scalar-relativistic MP2 run on strontium–zirconium neutral-atom pair in isolation, lowest electronic state found, head-on collision, by centre-of-mass energy (remark: not checked against measurements) finished: distance of closest approach at 3 eV = 2.034 Å, distance of closest approach at 10 eV = 1.761 Å, distance of closest approach at 30 eV = 1.480 Å, distance of closest approach at 100 eV = 1.178 Å, distance of closest approach at 300 eV = 0.910 Å, distance of closest approach at 1000 eV = 0.645 Å
scalar-relativistic PBE0 run on manganese–molybdenum neutral-atom pair in isolation, lowest electronic state found, head-on collision, by centre-of-mass energy (remark: not checked against measurements) finished: distance of closest approach at 1000 eV = 0.593 Å, distance of closest approach at 3000 eV = 0.4118 Å
scalar-relativistic CCSD(T) run on fluorine–rubidium neutral-atom pair in isolation, lowest electronic state found, head-on collision, by centre-of-mass energy (remark: not checked against measurements) finished: distance of closest approach at 1000 eV = 0.4397 Å, distance of closest approach at 3000 eV = 0.287 Å
scalar-relativistic CCSD(T) run on copper–tungsten neutral-atom pair in isolation, lowest electronic state found, head-on collision, by centre-of-mass energy (remark: not checked against measurements; lacks spin-orbit coupling, which matters here; less sure, as one determinant describes the pair poorly) finished: distance of closest approach at 1 eV = 1.850 Å, distance of closest approach at 3 eV = 1.740 Å, distance of closest approach at 100 eV = 1.076 Å
scalar-relativistic ωB97M-V run on lithium–lutetium neutral-atom pair in isolation, lowest electronic state found, head-on collision, by centre-of-mass energy (remark: not checked against measurements) finished: distance of closest approach at 1 eV = 1.993 Å, distance of closest approach at 3 eV = 1.653 Å, distance of closest approach at 10 eV = 1.298 Å, distance of closest approach at 30 eV = 1.022 Å, distance of closest approach at 100 eV = 0.740 Å, distance of closest approach at 300 eV = 0.526 Å
scalar-relativistic CCSD(T) run on rubidium–ruthenium neutral-atom pair in isolation, lowest electronic state found, head-on collision, by centre-of-mass energy (remark: not checked against measurements) finished: distance of closest approach at 1000 eV = 0.654 Å, distance of closest approach at 3000 eV = 0.4667 Å
scalar-relativistic Hartree-Fock run on an isolated pair of neutral H and Cu atoms, lowest electronic state found, head-on collision, by centre-of-mass energy (remark: not checked against measurements) finished: distance of closest approach at 1 eV = 1.088 Å, distance of closest approach at 3 eV = 0.979 Å, distance of closest approach at 10 eV = 0.797 Å, distance of closest approach at 30 eV = 0.605 Å, distance of closest approach at 100 eV = 0.4186 Å, distance of closest approach at 300 eV = 0.2813 Å
scalar-relativistic PBE0 run on sodium–silicon neutral-atom pair in isolation, lowest electronic state found, head-on collision, by centre-of-mass energy (remark: not checked against measurements) finished: distance of closest approach at 1 eV = 1.898 Å, distance of closest approach at 3 eV = 1.720 Å, distance of closest approach at 10 eV = 1.389 Å, distance of closest approach at 30 eV = 1.061 Å, distance of closest approach at 100 eV = 0.789 Å, distance of closest approach at 300 eV = 0.581 Å
scalar-relativistic Hartree-Fock run on molybdenum–rhenium neutral-atom pair in isolation, lowest electronic state found, head-on collision, by centre-of-mass energy (remark: not checked against measurements; lacks spin-orbit coupling, which matters here) finished: distance of closest approach at 10 eV = 1.671 Å, distance of closest approach at 30 eV = 1.413 Å, distance of closest approach at 100 eV = 1.164 Å
scalar-relativistic Hartree-Fock run on hydrogen–aluminum neutral-atom pair in isolation, lowest electronic state found, head-on collision, by centre-of-mass energy (remark: not checked against measurements) finished: distance of closest approach at 1000 eV = 0.1049 Å
scalar-relativistic r2SCAN run on free pair of neutral lithium atoms, lowest electronic state found, head-on collision, by centre-of-mass energy (remark: not checked against measurements) finished: distance of closest approach at 1000 eV = 0.0860 Å
scalar-relativistic MP2 run on neon–krypton neutral-atom pair in isolation, lowest electronic state found, head-on collision, by centre-of-mass energy (remark: the same calculation in r2SCAN missed its lab check on noble gases' repulsion below 80 eV) finished: distance of closest approach at 1 eV = 2.206 Å, distance of closest approach at 3 eV = 1.913 Å, distance of closest approach at 10 eV = 1.569 Å, distance of closest approach at 30 eV = 1.219 Å, distance of closest approach at 100 eV = 0.898 Å, distance of closest approach at 300 eV = 0.676 Å
scalar-relativistic CCSD(T) run on nitrogen–mercury neutral-atom pair in isolation, lowest electronic state found, head-on collision, by centre-of-mass energy (remark: not checked against measurements) finished: distance of closest approach at 1000 eV = 0.4798 Å, distance of closest approach at 3000 eV = 0.3209 Å
scalar-relativistic r2SCAN run on boron–osmium neutral-atom pair in isolation, lowest electronic state found, head-on collision, by centre-of-mass energy (remark: not checked against measurements; lacks spin-orbit coupling, which matters here) finished: distance of closest approach at 1 eV = 1.352 Å, distance of closest approach at 3 eV = 1.305 Å, distance of closest approach at 10 eV = 1.195 Å, distance of closest approach at 30 eV = 1.037 Å, distance of closest approach at 100 eV = 0.818 Å, distance of closest approach at 300 eV = 0.616 Å
scalar-relativistic ωB97M-V run on magnesium–scandium neutral-atom pair in isolation, lowest electronic state found, head-on collision, by centre-of-mass energy (remark: not checked against measurements) finished: distance of closest approach at 1000 eV = 0.4189 Å, distance of closest approach at 3000 eV = 0.2596 Å
scalar-relativistic r2SCAN run on helium–barium neutral-atom pair in isolation, lowest electronic state found, head-on collision, by centre-of-mass energy (remark: not checked against measurements) finished: distance of closest approach at 1 eV = 2.068 Å, distance of closest approach at 3 eV = 1.720 Å, distance of closest approach at 10 eV = 1.356 Å, distance of closest approach at 30 eV = 1.021 Å, distance of closest approach at 100 eV = 0.717 Å, distance of closest approach at 300 eV = 0.4878 Å
scalar-relativistic MP2 run on an isolated pair of neutral Ni and Cd atoms, lowest electronic state found, head-on collision, by centre-of-mass energy (remark: not checked against measurements) finished: distance of closest approach at 1 eV = 1.991 Å, distance of closest approach at 3 eV = 1.844 Å, distance of closest approach at 100 eV = 1.089 Å, distance of closest approach at 300 eV = 0.844 Å
scalar-relativistic ωB97M-V run on phosphorus–cadmium neutral-atom pair in isolation, lowest electronic state found, head-on collision, by centre-of-mass energy (remark: not checked against measurements) finished: distance of closest approach at 1 eV = 2.027 Å, distance of closest approach at 3 eV = 1.830 Å, distance of closest approach at 10 eV = 1.571 Å, distance of closest approach at 30 eV = 1.304 Å, distance of closest approach at 100 eV = 1.021 Å, distance of closest approach at 300 eV = 0.793 Å
scalar-relativistic LDA run on hydrogen–tellurium neutral-atom pair in isolation, lowest electronic state found, head-on collision, by centre-of-mass energy (remark: not checked against measurements) finished: distance of closest approach at 1 eV = 1.171 Å, distance of closest approach at 3 eV = 1.107 Å, distance of closest approach at 10 eV = 0.967 Å, distance of closest approach at 30 eV = 0.776 Å, distance of closest approach at 100 eV = 0.538 Å, distance of closest approach at 300 eV = 0.3591 Å
scalar-relativistic CCSD(T) run on oxygen–mercury neutral-atom pair in isolation, lowest electronic state found, head-on collision, by centre-of-mass energy (remark: not checked against measurements) finished: distance of closest approach at 1 eV = 1.653 Å, distance of closest approach at 3 eV = 1.538 Å, distance of closest approach at 10 eV = 1.359 Å, distance of closest approach at 30 eV = 1.163 Å, distance of closest approach at 100 eV = 0.924 Å, distance of closest approach at 300 eV = 0.707 Å
scalar-relativistic LDA run on phosphorus–arsenic neutral-atom pair in isolation, lowest electronic state found, head-on collision, by centre-of-mass energy (remark: not checked against measurements) finished: distance of closest approach at 1000 eV = 0.4975 Å, distance of closest approach at 3000 eV = 0.3282 Å
scalar-relativistic LDA run on an isolated pair of neutral Ni and Te atoms, lowest electronic state found, head-on collision, by centre-of-mass energy (remark: not checked against measurements) finished: distance of closest approach at 1 eV = 1.694 Å, distance of closest approach at 3 eV = 1.639 Å, distance of closest approach at 10 eV = 1.510 Å, distance of closest approach at 30 eV = 1.328 Å, distance of closest approach at 100 eV = 1.085 Å, distance of closest approach at 300 eV = 0.863 Å
scalar-relativistic LDA run on argon–silver neutral-atom pair in isolation, lowest electronic state found, head-on collision, by centre-of-mass energy (remark: not checked against measurements) finished: distance of closest approach at 1 eV = 2.089 Å, distance of closest approach at 3 eV = 1.857 Å, distance of closest approach at 10 eV = 1.587 Å, distance of closest approach at 30 eV = 1.329 Å, distance of closest approach at 100 eV = 1.040 Å, distance of closest approach at 300 eV = 0.806 Å
scalar-relativistic LDA run on tin–xenon neutral-atom pair in isolation, lowest electronic state found, head-on collision, by centre-of-mass energy (remark: not checked against measurements) finished: distance of closest approach at 1 eV = 2.432 Å, distance of closest approach at 3 eV = 2.217 Å, distance of closest approach at 10 eV = 1.920 Å, distance of closest approach at 30 eV = 1.617 Å, distance of closest approach at 100 eV = 1.281 Å, distance of closest approach at 300 eV = 1.009 Å